First-principles data

Calculations on a neutral S-on-Se antisite defect (SSe) (next to 3 Nb) in NbS₂Se₂W (P3m1, trigonal) (24-atom cell) with PBE+D3(BJ) yield an average nearest-neighbor outward relaxation at the defect site of -0.034 Å and a largest displacement of a host atom of 0.034 Å.

With PBEsol, we obtain for a neutral missing Ge atom (VGe) (next to 1 Ge and 3 Si) in ordered Si₀.₅Ge₀.₅ (R3m, rhombohedral) (under +0.5% of biaxial strain in the (0001) plane ({111} on the underlying cubic axes), 32-atom cell) an average nearest-neighbor outward relaxation at the defect site of -0.247 Å and a largest displacement of a host atom of 0.435 Å.

Calculations on a neutral missing Si atom (VSi) (site 3 of 4) in O₂Si (P1, triclinic) (24-atom cell) with PBE yield an average nearest-neighbor outward relaxation at the defect site of -0.084 Å and a largest displacement of a host atom of 0.779 Å.

With PBEsol, we obtain for a neutral missing O atom (VO) (next to 2 W) in α-O₃W (P4/nmm, tetragonal) (under -1% of biaxial strain in the (001) plane, 32-atom cell) an average nearest-neighbor outward relaxation at the defect site of 0.133 Å and a largest displacement of a host atom of 0.208 Å.

With PBEsol, we obtain for a neutral missing In atom (VIn) (4-fold site) in orthorhombic Ba₂In₂O₅ (36-atom cell) an average nearest-neighbor outward relaxation at the defect site of 0.465 Å and a largest displacement of a host atom of 1.317 Å.

With PBEsol, we obtain for a neutral Zn-on-As antisite defect (ZnAs) (next to 3 Cd and 1 Zn) in As₂CdSrZn (P3m1, trigonal) (45-atom cell) an average nearest-neighbor outward relaxation at the defect site of -0.058 Å and a largest displacement of a host atom of 0.069 Å.

With PBEsol, we obtain for a neutral missing Sn atom (VSn) in PbSnTa₆ (Pm3̄, cubic) (32-atom cell) an average nearest-neighbor outward relaxation at the defect site of -0.083 Å and a largest displacement of a host atom of 0.092 Å.

Calculations on a neutral Si-on-C antisite defect (SiC) in ordered Sn₀.₂₅Si₀.₇₅C (P4̄3m, cubic) (64-atom cell) with r2SCAN yield an average nearest-neighbor outward relaxation at the defect site of 0.249 Å and a largest displacement of a host atom of 0.263 Å.

Calculations on a neutral missing O atom (VO) (site 2 of 2) in BaO₃Zr (Cmmm, orthorhombic) (under +1.2% of biaxial strain in the (110) plane, 30-atom cell) with PBE yield an average nearest-neighbor outward relaxation at the defect site of 0.033 Å and a largest displacement of a host atom of 0.056 Å.

With PBEsol, we obtain for a neutral missing P atom (VP) in GaP (R3̄m, rhombohedral) (under +0.75% of biaxial strain in the (0001) plane, 28-atom cell) an average nearest-neighbor outward relaxation at the defect site of -0.223 Å and a largest displacement of a host atom of 0.455 Å.

Calculations on a neutral Pd-on-Cd antisite defect (PdCd) in AsCdPd₅ (P4/mmm, tetragonal) (28-atom cell) with r2SCAN yield an average nearest-neighbor outward relaxation at the defect site of -0.033 Å and a largest displacement of a host atom of 0.043 Å.

With LDA, we obtain for a neutral Al-on-Ti antisite defect (AlTi) (site 3 of 3) in Al₂C₃Ti₅ MAX phase (40-atom cell) an average nearest-neighbor outward relaxation at the defect site of 0.030 Å and a largest displacement of a host atom of 0.030 Å.